First-principles data

| crystal | symmetry | functional | result |
|---|---|---|---|
| Cs2YP2S7 | C2 | r2SCAN+rVV10 | mean net atomic charge of Cs from Bader analysis 0.83 e; mean net atomic charge of Y from Bader analysis 2.06 e; mean net atomic charge of P from Bader analysis 1.50 e; mean net atomic charge of S from Bader analysis -0.96 e |
| RhPt3Ga2 | Pmc2_1 | DFT (r2SCAN) | formation energy -0.56 eV per atom |
| MnGa2PuO8 | Cmmm | DFT (r2SCAN) | net magnetization 0.42 Bohr magnetons per atom |
| CsCuNpTe3 | Cmcm | r2SCAN+rVV10 | electron DOS mass mde 7.0 m₀; electron effective density of states (Nc) at room temperature 4.7e+20 cm⁻³; separation between the lowest conduction band and the next one of the same spin 0.00 eV; mh 1.5 m₀; hole DOS mass mdh 2.7 m₀; VB effective density of states at room temperature 1.1e+20 cm⁻³ |